Computed values

When CuSbF4 (Cmmm, No. 65) is calculated with GGA-PBEsol, the calculated electronic band gap is 0.00 eV.